Computed values

| compound | space group | system | functional | energy relative to the unstrained cell [meV/atom] | mean in-plane stress, positive in tension [GPa] |
|---|---|---|---|---|---|
| InGa<sub>4</sub>AlSb<sub>6</sub> | Cm | (001)-plane biaxial strain: +3% | r2SCAN | 15.20 | 2.622 |
| barium ferroniobate | P4/mmm | (110)-plane biaxial strain: +1.6% | CHGNet 0.3.0 (machine-learned potential) | 4.375 | 3.172 |
| In2GaAl3N6 | Cm | +1.5% biaxial strain in the (001) plane | PBEsol | 4.990 | 4.442 |
| Cs<sub>2</sub>HgO<sub>2</sub> | I4/mmm | (001)-plane biaxial strain: +2% | PBEsol | 2.226 | 0.600 |